Calculated properties

Task: estimate the DFT (PBEsol) result for intermetallic Mg5In in No. 155.
Answer: average volume per atom 22 A^3/atom

Q: What does HISS give for ordered Sc0.5Ga0.25Al0.25N in No. 99?
A: The average volume per atom is 10 A^3/atom.

Q: What does r2SCAN+SOC give for BaAsF in Cmcm (-1% biaxial strain in the (001) plane)?
A: The average volume per atom is 24 A^3/atom.

Task: estimate the DFT (PBEsol) result for intermetallic Mn2FeCoAl8 in No. 139.
Answer: average volume per atom 13 A^3/atom